Simulation summary

Compound, Space group, System, Theory, Remark, Result
CoNiAs2(001) surface, No. 58, film 12.7 angstroms in thickness, PBE, -, work function 5.0 eV
TaV2MoO6, R3, -, r²SCAN, -, maximum atom-resolved spin moment 2.084 μ_B
NbMoS4, Cm, "P substituting for S (site 3 of 4), 1 in 24", PET-MAD-S 1.6 (machine-learned potential), doubtful: it includes the strain energy of another functional's geometry, ΔE_sub 1.7 eV
ScIn2AlO6, No. 8, -, LDA, -, crystal density 5.788 g/cm^3; mean nearest-neighbour distance 1.962 Å; lattice constant a 11.48 Å; unit cell dimension b 3.108 Å; lattice constant c 6.609 Å; conventional unit cell angle β 104.6 degrees